DFT results

BaVO(H₂PO₄)(PO₄)·H₂O (space group P2₁/c) was studied in hybrid DFT (HSE06), where its computed smallest valence-to-conduction band separation at the same k-point equals 3.94 eV. Within r2SCAN+rVV10, C₁₄H₁₇NO₃ (space group P-1) is found to have a distance to the convex hull of 138 meV atom⁻¹, a cohesive energy Ec of 4.85 eV per atom and a calculated density of 1.37 g/cm^3.